When the (001) facet of cubic NiSeS (space group P2_13) (d_slab = 8.5 Å) is calculated with LDA (remark: doubtful: it includes the strain energy of another functional's geometry), the surface formation energy is 0.67 J m⁻².
We ran vdW-DF3-opt1 on the (110) facet of cubic CsBaIrH6 (space group F-43m) (d_slab = 11.7 Å) (remark: doubtful: it includes the strain energy of another functional's geometry) and found that its surface formation energy is 0.34 J m⁻².
We ran SevenNet-l3i5 (machine-learned potential) on the (010) facet of monoclinic Y6BS5 (space group C2/m) (d_slab = 11.6 Å) and found that its surface formation energy is 0.74 J m⁻².
We ran GGA-PBEsol on the (101) surface of TbTi2Ga4 (space group I4/mmm) (8.4 Å film) and found that its surface formation energy is 1.51 J m⁻².
When the (100) surface of TaNbSn (space group I4mm) (12.3 Å film) is calculated with LDA (remark: doubtful: it includes the strain energy of another functional's geometry), the surface formation energy is 2.47 J m⁻².
We ran HSE06 on the (11-20) surface of Ba2AuP (space group R3m) (9.1 Å film) and found that its surface formation energy is 0.41 J m⁻².
When the (10-10) facet of trigonal CaAu2AgAl2 (space group P-3m1) (d_slab = 7.7 Å) is calculated with TM (remark: doubtful: it includes the strain energy of another functional's geometry), the surface formation energy is 1.46 J m⁻².
When the (100) surface of Pt2Ni2Cu5Al (space group C2) (6.3 Å film) is calculated with r²SCAN+rVV10 (remark: doubtful: it includes the strain energy of another functional's geometry), the surface formation energy is 1.96 J m⁻².